Computed values

hydroxylated cubic bixbyite In2O3(111) (3.4 bridging OH/nm²), C atom (in C3H9Si; bonded to 3 H and Si; one of 3 alike) of the adsorbed product of the step O-H* + SiMe3(NMe2) → O-SiMe3* + HNMe2, coverage 0.56 per nm² by r2SCAN ΔSCF on r2SCAN+rVV10 geometries (remark: not checked against measurements; the product may have lower forms) => ΔEB(C 1s) relative to C bound to one Si and 3 H in gaseous (CH3)3SiN(CH3)2 -1.20 eV, initial-state term of the carbon 1s core-level shift (CLS), taking carbon bonded to 3 H and Si in an isolated (CH₃)₃SiN(CH₃)₂ molecule as zero -0.05 eV, final-state (relaxation) part of the C 1s binding-energy shift vs C bound to 3 H and one Si in gaseous (dimethylamino)trimethylsilane -1.15 eV
bare Si(100), with buckled dimers (p(2×2)), C atom (in C2H5S; bonded to 3 H and C) of reacted EtSH (split into C2H5S (on Si) and H (on Si)), coverage 0.85 per nm² by PBEsol ΔSCF on r2SCAN+rVV10 geometries (remark: not checked against measurements; other products may be lower) => C 1s core-electron binding energy shift (ΔCEBE) from C bonded to 3 H and C in an isolated EtSH molecule -0.89 eV
Ru(0001)-(2×2) with 0.25 ML of O in hcp sites, C atom (bonded to H and 2 N) of intact adsorbed imidazole, coverage 0.99 per nm² by PBEsol ΔSCF on r2SCAN+rVV10 geometries (remark: not checked against measurements) => core-level C 1s binding-energy shift (relative to C bonded to H and 2 N in gaseous imidazole, after adding the adsorbate-free surface's work function) -0.68 eV
low-cristobalite SiO2 (101) facet carrying trimethylsilyloxy groups at 2.4/nm² and OH at 2.4/nm², C atom (in C4H12N2Sn, which has no bond to the surface; bonded to 3 H and N; one of 4 alike) of reacted Sn(NMe2)4 (split into C4H12N2Sn (with no bond to the surface), C2H6N (on Si) and C3H9N (with CH3 from the slab, with no bond to the surface)), coverage 0.61 per nm² by r2SCAN ΔSCF on r2SCAN+rVV10 geometries (remark: not checked against measurements; one of several forms of this termination; other products may be lower) => shift in C 1s binding energy from that of C bonded to 3 H and N in tetrakis(dimethylamido)tin(IV) vapour -1.08 eV, initial-state C 1s binding-energy shift vs. C bound to 3 H and N in gas-phase TDMASn -0.32 eV, final-state (screening) part of the C 1s shift (relative to C bonded to 3 H and N in gaseous Sn(NMe2)4) -0.76 eV
carbon (C) [Fd-3m, No. 227], tungsten at a substitutional site, charge +2, atom: C with 4 C at 1.52 to 1.63 Å and 1 W at 2.18 Å, 2.2 Å from the defect by r2SCAN ΔSCF (remark: such values missed their lab check) => change in carbon 1s binding energy from its perfect-crystal value 2.47 eV, initial-state contribution to the C 1s core-level shift relative to the perfect crystal 2.78 eV, final-state relaxation contribution to the C 1s BE shift from the perfect-lattice value -0.31 eV
clean W(110), C atom (bonded to 2 H, O and C) of intact adsorbed EtOH, coverage 0.88 per nm² by RPBE ΔSCF on r2SCAN+rVV10 geometries (remark: not checked against measurements) => core-level C 1s binding-energy shift (relative to C bonded to 2 H, O and C in gaseous EtOH, after adding the adsorbate-free surface's work function) -0.85 eV
clean Co(0001), C atom (bonded to H, O and C, and to Co of the surface) of intact adsorbed MeCHO, coverage 1.19 per nm² by RPBE ΔSCF on r2SCAN+rVV10 geometries (remark: not checked against measurements) => core-level C 1s binding-energy shift (relative to C bonded to H, O and C in gaseous MeCHO, after adding the adsorbate-free surface's work function) -4.25 eV
clean (0001) face of Al2O3 in the alpha phase, C atom (bonded to H and 2 C, and to Al of the surface) of intact adsorbed thiophene, coverage 0.73 per nm² by PBEsol ΔSCF on r2SCAN+rVV10 geometries (remark: not checked against measurements) => core-level C 1s binding-energy shift (relative to C bonded to H and 2 C in gaseous thiophene) 0.24 eV
bare Ir(111), C atom (bonded to 2 H and 2 C; one of 2 alike) of intact adsorbed Ru(EtCp)2, coverage 0.98 per nm² by PBEsol ΔSCF on r2SCAN+rVV10 geometries (remark: not checked against measurements; partly dissociated, with a bond stretched by over 18%; at best metastable, as a reacted form is lower; the hole is probably overscreened in this small cell; a charge-transfer final state, so the main line may lie higher) => core-level C 1s binding-energy shift (relative to C bonded to 2 H and 2 C in gaseous Ru(EtCp)2, after adding the adsorbate-free surface's work function) 0.87 eV
clean Rh(111), C atom (bonded to 3 F and C; C-F 1.34 to 1.35 Å, C-C 1.51 Å) of intact adsorbed hexafluoroacetylacetone (enol), coverage 1.01 per nm² by r2SCAN ΔSCF on r2SCAN+rVV10 geometries (remark: not checked against measurements) => core-level C 1s binding-energy shift (relative to C bonded to 3 F and C in gaseous Hhfac, 1.34, 1.34, 1.34 and 1.52 Å from its heavy neighbours, after adding the adsorbate-free surface's work function) -2.38 eV, initial-state part of the C 1s shift (relative to C bonded to 3 F and C in gaseous Hhfac, 1.34, 1.34, 1.34 and 1.52 Å from its heavy neighbours, after adding the adsorbate-free surface's work function) -0.10 eV, final-state (screening) part of the C 1s shift (relative to C bonded to 3 F and C in gaseous Hhfac, 1.34, 1.34, 1.34 and 1.52 Å from its heavy neighbours, after adding the adsorbate-free surface's work function) -2.28 eV
HfO2(-111) (monoclinic, hydroxylated, 2.3 terminal OH nm⁻² + 2.3 bridging OH nm⁻²), C atom (bonded to 3 H and Ga; C-Ga 1.99 Å; one of 2 alike) of intact adsorbed GaMe3, coverage 0.76 per nm² by r2SCAN ΔSCF on r2SCAN+rVV10 geometries (remark: not checked against measurements) => C 1s XPS chemical shift vs. gas-phase Ga(CH3)3 (C bonded to 3 H and Ga) -1.23 eV, initial-state part of the C 1s shift (relative to C bonded to 3 H and Ga in gaseous GaMe3) 0.09 eV, final-state (screening) part of the C 1s shift (relative to C bonded to 3 H and Ga in gaseous GaMe3) -1.32 eV
clean TiN(100) slab, C atom (bonded to 3 H and N; one of 6 alike) of intact adsorbed HfCp(NMe2)3, coverage 0.86 per nm² by r2SCAN ΔSCF on r2SCAN+rVV10 geometries (remark: not checked against measurements; the hole is probably overscreened in this small cell) => C 1s core-electron binding energy shift (ΔCEBE) from C attached to 3 H and one N in gaseous CpHf[N(CH3)2]3, with the surface's pre-adsorption work function φ added -1.85 eV, final-state (screening) part of the C 1s shift (relative to C bonded to 3 H and N in gaseous HfCp(NMe2)3, after adding the adsorbate-free surface's work function) -2.24 eV